Simulation summary

| Crystal | Case | Functional | Remark | Bond cleavage energy at 0 K [eV] |
|---|---|---|---|---|
| gas-phase dissociation NiF(iPr-amd) → Ni(iPr-amd) + F | iPr-amd: N,N'-diisopropylacetamidinato | PBE0-D3(BJ)//ωB97X-D3(BJ) | not checked against measurements | 5.01 |
| PdF(hfac)(g) → PdF(g) + hfac(g) | hfac: hexafluoroacetylacetonato | ωB97M-V//ωB97X-D3(BJ) | not checked against measurements | 2.64 |